Computed values

Calculations on ZnAuMg (P-62m, #189) with r²SCAN yield a number of electrons in occupied 5d states per Au atom of 9.8, a normalized first moment of the occupied Au 5d projected density of states about E_F of -5.30 eV, a number of electrons in occupied 3d states per Zn atom of 10 and a normalized first moment of the occupied Zn 3d projected density of states about E_F of -7.67 eV. With r²SCAN, we obtain for Y3NiPd (C2/m) a real relative permittivity (n² − k²) at 633 nm of -3.3 and an Im(ε) at 633 nm of 17. Calculations on Sn3IrCo2Sc3 (P-62m, #189) with r²SCAN yield a Drude plasma frequency of 2.06 eV, a root mean square (RMS) electron velocity on the Fermi surface of 2.67 ×10⁵ m/s, a product of electrical resistivity ρ and carrier mean free path λ of 33.1 ×10⁻¹⁶ Ω m², a plasma frequency along the direction where it is lowest of 1.39 eV, a ħω_p (max) of 2.99 eV and a best-axis ρλ of 17.7 ×10⁻¹⁶ Ω m². Calculations on ordered Hf0.75Ti0.25S2 (R-3m, #166) with HSE yield a calculated smallest direct band-gap energy E_g,dir of 1.39 eV, a calculated SOC-corrected band gap of 1.31 eV and a calculated minimum direct band gap with spin-orbit coupling of 1.31 eV.